First-principles data

- ScAgTe₂ (P4̄2₁m), (101) surface plane, d_slab = 15.1 Å: HSE06 calculated smallest valence-to-conduction band gap at the same k-point 1.363 eV
- Sc₃Ir₂In₃ (P6̄2m), (101̄0) surface plane, d_slab = 6.4 Å: HSE06 (remark: doubtful: it includes the strain energy of another functional's geometry) specific surface energy 1.63 J m⁻²